Computed values

Formula, Symmetry, Case, Theory, Remark, Classical (Franck-Condon) emission energy for radiative electron capture at charge +1 [eV], Vertical photoionisation energy for electron release from charge state 0 [eV], "E_em^vert (h⁺ capture, initial q = 0) [eV]", "E_opt (vertical), hole photoionization to the valence band from charge +1 [eV]"
α-Al2O3, R-3c, "Li on Al's site, net spin 1 μB at charge +1 and 0 μB at charge 0", DD-r²SCAN, such values missed their lab check, 6.57, 9.86, 0.29, 3.58